Th<sub>3</sub>Ba<sub>2</sub>Na<sub>3</sub>F<sub>18</sub> in Im-3m was studied in r²SCAN+rVV10, where its ΔE<sub>f</sub> equals -4.08 eV/atom.
Within r²SCAN, LaAgO3 in Pbcm is found to have a mass per unit volume of 6.53 g/cm3, a signed distance to the hull of all other phases (positive above) of -8 meV per atom and a cohesion energy of 5.06 eV/atom.